Calculated properties

* CoSi2 (Fm-3m), cleavage through a sheet of Al on Si sites in the (111) plane, fluorite-type structure, 2.05 Al per nm² or 1 per 4 primitive cells of the plane, neutral cell, cut between atomic planes 1.53 Å apart, with Si outermost on both sides: r2SCAN+rVV10 on r2SCAN geometries (remark: not checked against measurements) relaxed ΔW_sep per Al atom (bulk-to-surface E_seg, negative if embrittling) 0.11 eV, change in relaxed work of separation ΔW_sep/W_sep,0 relative to the pure crystal 0.9 %, relaxed cleavage energy (sum over both faces) 3.88 J m⁻²
* TiN (titanium(III) nitride) (No. 225), (100) cleavage through a layer of substitutional Al on Ti sites, 2.79 Al/nm² (1 per 4 in-plane primitive cells), charge-neutral cell, cleaved between planes 2.12 Å apart, Ti and N in the outermost layer of both faces: RPBE on rescaled r2SCAN geometries (remark: not checked against measurements) relaxed ΔW_sep per Al atom (bulk-to-surface E_seg, negative if embrittling) 0.22 eV, change in relaxed work of separation ΔW_sep/W_sep,0 relative to the pure crystal 4.7 %, relaxed cleavage energy (sum over both faces) 2.14 J m⁻²